LiPbO(OH) (space group Pmn21, orthorhombic) was studied in DFT-r2SCAN, where its calculated Eg equals 2.7 eV.